DFT results

Compound  Symmetry  Method  Result  experiment
monoclinic ThTeSe₂  Pm  vdW-DF-cx  ρ 7.12 g/cc; formation energy with respect to competing phases 79 meV per atom  -
tetragonal HgAu₂O₄  I4₁/a  r2SCAN+rVV10  ρ 12.03 g/cc; formation energy with respect to competing phases -87 meV per atom; atomization energy per atom 3.16 eV atom⁻¹  -
triclinic LiBe₂AlGe₄S₈Cl₈  P1  DFT-r2SCAN  ρ 2.31 g/cc; formation energy with respect to competing phases 34 meV per atom; atomization energy per atom 3.65 eV atom⁻¹  -
monoclinic Mn₂TiO₆  C2/m  r2SCAN+U  ρ 4.58 g/cc; formation energy with respect to competing phases 14 meV per atom  -
Ga2S3  R-3m  optB86b-vdW  ρ 4.12 g/cc; formation energy with respect to competing phases 116 meV per atom  Ga2S3 (α): density 3.65 g/cm³
Sr3MoO5  P4/mmm  r2SCAN+rVV10  ρ 5.41 g/cc; atomization energy per atom 5.73 eV atom⁻¹; electronic DOS g(EF) 0.093 per eV per atom  -
orthorhombic InGa₁₈AlN₂₀  Pmm2  DFT-r2SCAN  ρ 6.05 g/cc; formation energy with respect to competing phases 18 meV per atom; atomization energy per atom 4.48 eV atom⁻¹  -
monoclinic Hf₂Ta₂C₂AsP  Pm  DFT-r2SCAN  ρ 12.15 g/cc; formation energy with respect to competing phases 25 meV per atom; atomization energy per atom 7.26 eV atom⁻¹  -
orthorhombic GaAlO₃  Pna2₁  DFT-r2SCAN  ρ 5.00 g/cc; formation energy with respect to competing phases 27 meV per atom; atomization energy per atom 5.66 eV atom⁻¹  -
Ba8Hf3Zr5O24  R-3m  DFT-r2SCAN  ρ 6.96 g/cc; formation energy with respect to competing phases 0 meV per atom; atomization energy per atom 6.91 eV atom⁻¹  -
tetragonal Pd₃CuZn₂  P4/mmm  DFT-r2SCAN  ρ 10.42 g/cc; formation energy with respect to competing phases 9 meV per atom; atomization energy per atom 3.66 eV atom⁻¹; electronic DOS g(EF) 0.27 per eV per atom  -
tetragonal Na₄UO₅  I4/m  r2SCAN+rVV10  ρ 5.35 g/cc; formation energy with respect to competing phases -70 meV per atom; atomization energy per atom 5.03 eV atom⁻¹  -
triclinic TiMo₆S₈  P1  DFT-r2SCAN  ρ 5.43 g/cc; formation energy with respect to competing phases 13 meV per atom; atomization energy per atom 5.05 eV atom⁻¹  -
orthorhombic Cu₃SeS₂  Cmc2₁  DFT-r2SCAN  ρ 5.10 g/cc; formation energy with respect to competing phases 35 meV per atom; atomization energy per atom 3.58 eV atom⁻¹; electronic DOS g(EF) 0.79 per eV per atom  -
rhombohedral Ag₂Pb₂Te₂S  R3̄m  r2SCAN+rVV10  ρ 7.97 g/cc; formation energy with respect to competing phases 30 meV per atom; atomization energy per atom 3.28 eV atom⁻¹  -
tetragonal YScH₂O₂  I4̄2d  DFT-r2SCAN  ρ 4.23 g/cc; formation energy with respect to competing phases 52 meV per atom; atomization energy per atom 5.50 eV atom⁻¹  -
hexagonal ReIr  P6̄m2  DFT-r2SCAN  ρ 21.92 g/cc; formation energy with respect to competing phases 107 meV per atom; atomization energy per atom 7.54 eV atom⁻¹; electronic DOS g(EF) 0.64 per eV per atom  -
orthorhombic YSc₄O  Cmcm  DFT-r2SCAN  ρ 3.75 g/cc; formation energy with respect to competing phases 134 meV per atom; atomization energy per atom 4.79 eV atom⁻¹; electronic DOS g(EF) 0.89 per eV per atom  -
YNiZnSi2  I-4m2  DFT-PBEsol  ρ 5.83 g/cc; electronic DOS g(EF) 0.22 per eV per atom  -
cubic Sc₃IrSe₃  Pm3̄m  DFT-r2SCAN  ρ 6.02 g/cc; formation energy with respect to competing phases 393 meV per atom; atomization energy per atom 5.16 eV atom⁻¹  -
hexagonal Re₂Os₄Ir  P6₃/mmc  DFT-r2SCAN  ρ 22.15 g/cc; formation energy with respect to competing phases 47 meV per atom; atomization energy per atom 7.91 eV atom⁻¹; electronic DOS g(EF) 0.62 per eV per atom  -
tetragonal Ti₂GeO₆  I4₁/amd  r2SCAN+rVV10  ρ 4.40 g/cc; formation energy with respect to competing phases 53 meV per atom; atomization energy per atom 6.26 eV atom⁻¹  -
orthorhombic Ti₂Al₃Ge  Amm2  DFT-r2SCAN  ρ 4.35 g/cc; atomization energy per atom 4.44 eV atom⁻¹; electronic DOS g(EF) 0.498 per eV per atom  -
monoclinic gallium orthoniobate (GaNbO₄)  C2/m  DFT-r2SCAN  ρ 5.04 g/cc; formation energy with respect to competing phases -11 meV per atom; atomization energy per atom 6.00 eV atom⁻¹  -